Computed values

MgAuZn2Se4 in I-42m, -1.2% isotropic strain within the (001) plane
functional: BLYP
DOS near EF (about ±0.2 eV): 0.673 states/eV per atom
E_strained − E_unstrained: 0.568 meV atom⁻¹
mean in-plane stress σ∥ (positive = tensile): -0.507 GPa

KSnAs in R3m
functional: MS2
E_f: -0.41 eV atom⁻¹

zinc metastannate (ZnSnO3) in Amm2
functional: MACE-MPA-0+D3(BJ) (machine-learned potential)
remark: without LO-TO splitting
highest Γ-point phonon frequency: 681 cm-1

Li4IrCu in I422
functional: DFT-PBEsol
ħω_p (directional average): 3.761 eV
Drude ħω_p (ab-plane component): 2.870 eV
intraband plasma frequency ωp (E ∥ c): 5.094 eV
direction-averaged ρλ: 22.24 10⁻¹⁶ Ω m²
basal-plane resistivity scaling figure of merit (ρ0λ): 31.26 10⁻¹⁶ Ω m²
ρλ along the c-axis: 14.11 10⁻¹⁶ Ω m²